Q: What does r2SCAN meta-GGA give for ScAuGa intermetallic in #189?
A: The E$_{f}$ is -0.81 eV per atom.

Q: What does PET-OMat-S (machine-learned potential) give for ordered Ti$_{0.25}$Zr$_{0.75}$Ni in #47?
A: The E$_{f}$ is -0.35 eV per atom.

Task: estimate the r²SCAN-L result for the strontium cobalt gallium oxide SrCoGaO$_{6}$ in #163 (remark: doubtful: it includes the strain energy of another functional's geometry).
Answer: E$_{f}$ -1.44 eV per atom

Q: What does r²SCAN+rVV10 give for RuIn$_{2}$ intermetallic in #123 (remark: doubtful: it includes the strain energy of another functional's geometry)?
A: The E$_{f}$ is -0.15 eV per atom.

Q: What does DFT (PBEsol) give for ThPb in Pm-3m?
A: The E$_{f}$ is -0.23 eV per atom.

Task: estimate the HSE06+D3(BJ) result for Hf2 Pt3 S5 Se5 in #156 (remark: doubtful: it includes the strain energy of another functional's geometry).
Answer: E$_{f}$ -0.95 eV per atom

Q: What does AM05 give for ordered Sn$_{0.1}$Ge$_{0.3}$Si$_{0.6}$ in #160 (remark: doubtful: it includes the strain energy of another functional's geometry)?
A: The E$_{f}$ is 0.06 eV per atom.

Q: What does HSE06 hybrid DFT give for Cd3 Hg2 S4 Se1 in #119?
A: The E$_{f}$ is -0.53 eV per atom.

Task: estimate the r2SCAN meta-GGA result for NbRu$_{2}$Ni$_{3}$Al$_{4}$ intermetallic in #99.
Answer: E$_{f}$ -0.61 eV per atom

Task: estimate the DFT (PBEsol) result for the tungsten aluminum selenide WAlSe$_{4}$ in #47.
Answer: E$_{f}$ -0.29 eV per atom

Q: What does AM05 give for Li3RhO4 in I4/mmm (remark: doubtful: it includes the strain energy of another functional's geometry)?
A: The E$_{f}$ is -1.18 eV per atom.

Q: What does r2SCAN meta-GGA give for Ba4 I2 Pt1 Se1 in #10?
A: The E$_{f}$ is -1.72 eV per atom.

Task: estimate the RPA@PBEsol result for the indium lead telluride InPbTe$_{2}$ in #123 (remark: doubtful: it includes the strain energy of another functional's geometry).
Answer: E$_{f}$ -0.35 eV per atom

Q: What does RPA@r²SCAN give for MgPt$_{2}$Ga intermetallic in #225?
A: The E$_{f}$ is -0.73 eV per atom.

Q: What does DFT (PBEsol) give for K2CeCu2S4 in C2/m?
A: The E$_{f}$ is -1.21 eV per atom.

Task: estimate the HSE06 hybrid DFT result for Fe$_{10}$CoNi intermetallic in #2.
Answer: E$_{f}$ -0.14 eV per atom